ScSnH (P6̄m2) | r2SCAN meta-GGA | N(E_F) with SOC: 0.22 per eV per atom
Ba₂Cu₂ThS₅ (C2/m) | r2SCAN meta-GGA | hole effective mass along b: 0.73 m₀ | hole effective mass at 4° from the a axis: 1.5 m₀ | effective mass of holes at 4° to the ab-plane normal: 5.7 m₀
SrCrCmZrO₆ (R3m) | HSE06 hybrid DFT | theoretical band gap: 4.5 eV
CsCdUI₆ (P312) | r2SCAN+U | magnitude of the U spin magnetic moment with spin-orbit coupling: 2.75 Bohr magnetons | total spin moment (SOC included): 2.90 μB per formula unit
SrPt₂Sn₂ (P2₁/m) | r2SCAN meta-GGA | first-neighbor distance r(Pt–Sn): 2.67 Å | first-neighbor distance r(Sr–Pt): 3.15 Å
Ti4AlC2 (Cmcm) | r2SCAN meta-GGA | elastic constant C11: 337 GPa | elastic constant C12: 106 GPa | elastic constant C13: 92.6 GPa | elastic constant C22: 288 GPa | elastic constant C23: 107 GPa | elastic constant C33: 288 GPa
LiTaSiO₅ (P2₁/c) | HSE06 hybrid DFT | theoretical minimum vertical gap between the valence and conduction bands: 5.53 eV | theoretical band gap including spin-orbit coupling: 5.50 eV | theoretical direct band gap with SOC: 5.50 eV
SrCu₃Ga₂ (Cmcm) | r2SCAN meta-GGA | first-neighbor distance r(Cu–Ga): 2.47 Å | smallest copper–copper separation d_min: 2.50 Å | first-neighbor distance r(Sr–Cu): 3.16 Å
C₁₇H₁₂BrFN₂O₂ (P1̄) | r2SCAN+rVV10 | occupation n_2p per C atom: 2.7 | occupied C 2p band center relative to the valence band maximum: -5.33 eV | occupation n_1s per H atom: 0.7 | occupied H 1s band center relative to the valence band maximum: -6.23 eV | occupation n_2p per O atom: 4.6 | occupied O 2p band center relative to the valence band maximum: -4.00 eV
La₆IrO₁₂ (R3̄) | r2SCAN meta-GGA | mean Bader charge on lanthanum atoms: 2.13 e | mean Bader charge on iridium atoms: 2.28 e | mean Bader charge on oxygen atoms: -1.26 e
CaPdGa₆ (P4/mmm) | r2SCAN meta-GGA | unscreened Drude plasma energy: 6.02 eV | minimum Drude plasma frequency over polarization directions: 4.25 eV | lowest volume plasmon energy E_p: 13.99 eV | negative of the ratio of the real to the imaginary part of the permittivity at 633 nm: 0.15 | solar absorptance of an opaque sample: 34 % | daylight transmittance of a 10 nm film: 19 %
SnTaSe2 (C2) | r2SCAN meta-GGA | first-neighbor distance r(Ta–Se): 2.55 Å | first-neighbor distance r(Sn–Se): 2.88 Å
Cu₃Au₃Zn (P6₃/m) | r2SCAN meta-GGA | copper 3d density of states at the Fermi energy per eV per copper atom: 0.097 | gold 5d density of states at the Fermi energy per eV per gold atom: 0.066 | zinc 3d density of states at the Fermi energy per eV per zinc atom: 0.005
ScHf₂Co (Cmcm) | r2SCAN meta-GGA | scandium 3d density of states at the Fermi energy per eV per scandium atom: 1.06 | hafnium 5d density of states at the Fermi energy per eV per hafnium atom: 0.78 | cobalt 3d density of states at the Fermi energy per eV per cobalt atom: 0.56
RbLi₂PuCl₆ (R3̄) | r2SCAN+rVV10 shifted to the HSE06 gap | photon energy at which the direct absorption coefficient reaches 1 μm⁻¹: 5.98 eV | theoretical offset of the absorption onset above the band gap: 2.34 eV | photon energy at which the direct absorption coefficient reaches 10 μm⁻¹: 6.26 eV | direct contribution to the absorption coefficient at 589 nm: 0.00 per μm | ideal solar cell efficiency for a 0.5 μm thick absorber with direct absorption only: 0.0 %
Bi₄Ir₂O₁₁ (P1̄) | r2SCAN meta-GGA | E_form: -1.1 eV/atom
Rb₂VBr₂Cl₄ (I4/mmm) | r2SCAN+U+rVV10 | magnetic moment on the vanadium atom: 0.98 Bohr magnetons
C₁₄H₂₀O₃S (C2) | r2SCAN+rVV10 | m*_h (∥ [101]): 8.4 m₀ | effective mass of holes at 27° to the ab-plane normal: 17 m₀
Hf₃C₂ (Fddd) | r2SCAN meta-GGA | D(E_F): 0.27 per eV per atom
MgGa (C2/m) | r2SCAN meta-GGA | Bader volume averaged over Mg sites: 7.0 Å^3 | Bader volume averaged over Ga sites: 30.6 Å^3
Cs2Y2Te3Se (P3m1) | r2SCAN + spin-orbit coupling | energy separation of the spin-split valence bands: 0.00 meV | spin splitting of the conduction band: 0.00 meV
BaCo2P4 (I4/mmm) | r2SCAN meta-GGA | E_form: -0.7 eV/atom
La₂Ga₃Ge (Fmmm) | r2SCAN meta-GGA | occupation n_4p per Ga atom: 2.2 | band center ε_4p − E_F of occupied Ga states: -2.74 eV | occupation n_4s per Ge atom: 1.2 | band center ε_4s − E_F of occupied Ge states: -9.09 eV | occupation n_4p per Ge atom: 2.8 | band center ε_4p − E_F of occupied Ge states: -2.96 eV
ordered Zr₀.₅Ti₀.₅Ir (Cmcm) | r2SCAN meta-GGA | ρ × λ (worst axis): 93.0 ×10⁻¹⁶ Ω m²